First-principles data

Task: estimate the HSE result for a substitutional Al impurity at the Y site paired with a substitutional Zr impurity at the Y site (AlY–ZrY) in cubic yttria (ground-state structure at each charge state q) (remark: the supercell may bias an open shell's anisotropy; not checked against measurements).
Answer: slope of the formation energy with tensile biaxial strain in the (001) plane (charge +2, Fermi level at the valence band top, minimum over orientations) 145 meV/%, slope of the formation energy with tensile biaxial strain in the (001) plane (charge +2, Fermi level at the valence band top, maximum over orientations) 190 meV/%, slope of the formation energy with tensile strain under uniaxial stress along [110] (charge +2, Fermi level at the valence band top, minimum over orientations) 44 meV/% and slope of the formation energy with tensile strain under uniaxial stress along [110] (charge +2, Fermi level at the valence band top, maximum over orientations) 88 meV/%

Task: estimate the HSE result for a substitutional C impurity at the Al site paired with a substitutional Ca impurity at the Al site (CAl–CaAl) in alpha-aluminum oxide (R-3c, No. 167) (ground-state structure at each charge state q) (remark: the supercell may bias an open shell's anisotropy; not checked against measurements).
Answer: slope of the formation energy with tensile biaxial strain in the (001) plane (charge -1, Fermi level at the valence band top) -558 meV/%, slope of the formation energy with tensile strain under uniaxial stress along [100] (charge -1, Fermi level at the valence band top, minimum over orientations) -281 meV/% and slope of the formation energy with tensile strain under uniaxial stress along [100] (charge -1, Fermi level at the valence band top, maximum over orientations) -153 meV/%

Task: estimate the HSE result for a substitutional N impurity at the O site paired with a substitutional N impurity at the O site (NO–NO) in rutile germania (P4$_2$/mnm, No. 136) (ground-state structure at each charge state q) (remark: the supercell may bias an open shell's anisotropy; not checked against measurements).
Answer: slope of the formation energy with tensile biaxial strain in the (001) plane (charge -1, Fermi level at the valence band top) -94 meV/%, slope of the formation energy with tensile strain under uniaxial stress along [100] (charge -1, Fermi level at the valence band top, minimum over orientations) -30 meV/% and slope of the formation energy with tensile strain under uniaxial stress along [100] (charge -1, Fermi level at the valence band top, maximum over orientations) -22 meV/%

Q: What does r²SCAN give for a substitutional Cl impurity at the O site paired with a substitutional Ta impurity at the Zr site (ClO–TaZr) in monoclinic zirconium dioxide (P2$_1$/c, No. 14) (ground-state structure at each charge state q) (remark: the supercell may bias an open shell's anisotropy; not checked against measurements)?
A: The slope of the formation energy with tensile biaxial strain in the (001) plane (charge +1, Fermi level at the valence band top) is -165 meV/% and the slope of the formation energy with tensile strain under uniaxial stress along [100] (charge +1, Fermi level at the valence band top) is 31 meV/%.

Task: estimate the DD-r2SCAN result for F on O's site next to Ti on Mg's site in MgO (Fm-3m) (in its lowest form at each charge) (remark: the supercell may bias an open shell's anisotropy; not checked against measurements).
Answer: slope of the formation energy with tensile biaxial strain in the (001) plane (charge +1, Fermi level at the valence band top) -88 meV/% and slope of the formation energy with tensile strain under uniaxial stress along [110] (charge +1, Fermi level at the valence band top) -41 meV/%

Task: estimate the HSE result for a substitutional Al impurity at the Hf site paired with a substitutional Ta impurity at the Hf site (AlHf–TaHf) in monoclinic hafnia (ground-state structure at each charge state q) (remark: the supercell may bias an open shell's anisotropy; not checked against measurements).
Answer: slope of the formation energy with tensile biaxial strain in the (001) plane (charge -1, Fermi level at the valence band top) 206 meV/% and slope of the formation energy with tensile strain under uniaxial stress along [100] (charge -1, Fermi level at the valence band top) 5 meV/%

Q: What does r²SCAN give for a vacancy of Si next to interstitial H in alpha-quartz SiO2 (P3221) (in its lowest form at each charge) (remark: the supercell may bias an open shell's anisotropy; depends on the cell's size; not checked against measurements)?
A: The slope of the formation energy with tensile biaxial strain in the (001) plane (charge +1, Fermi level at the valence band top) is -98 meV/%, the slope of the formation energy with tensile strain under uniaxial stress along [100] (charge +1, Fermi level at the valence band top, minimum over orientations) is -121 meV/% and the slope of the formation energy with tensile strain under uniaxial stress along [100] (charge +1, Fermi level at the valence band top, maximum over orientations) is 3 meV/%.

Task: estimate the HSE result for Be on Ga's site next to Ti on Ga's site in β-Ga2O3 (C2/m) (in its lowest form at each charge) (remark: the supercell may bias an open shell's anisotropy; not checked against measurements).
Answer: slope of the formation energy with tensile biaxial strain in the (001) plane (charge +1, Fermi level at the valence band top) 128 meV/% and slope of the formation energy with tensile strain under uniaxial stress along [100] (charge +1, Fermi level at the valence band top) 37 meV/%